Simulation summary

We ran r2SCAN+rVV10 on a single molybdenum atom on the (100) face of copper (unreacted with the surface) (remark: this method missed its lab check) and found that its binding energy against the free atom (positive if bound) is 2.67 eV.